DFT results

formula; case; theory; remark; result
F-doped amorphous Ga-Zn-O (one F_O, Ga:Zn = 2:1); O position with first-shell Ga at 1.83, 1.94 Å and Zn at 2.09 Å in the undefected host, EF at the CB minimum, (1/2)F₂ and (1/2)O₂ as energy references; DD-PBE0; "a learned potential made the glass; not checked against measurements; one site in one model"; "defect formation energy, q = +1 0.19 eV; defect formation energy, q = -1 0.26 eV"
gas-phase reaction Al(CH3O)Cl2 → AlHCl2 + HCHO; -; transition-state theory on ωB97M-V//PBE0-D3(BJ) with Lindemann falloff; "this method missed its lab check on main-group rates; the saddle lies below the separated products"; log10 of the pressure-dependent rate constant in s⁻¹ at 300 °C and 100 Pa of N₂ -3.8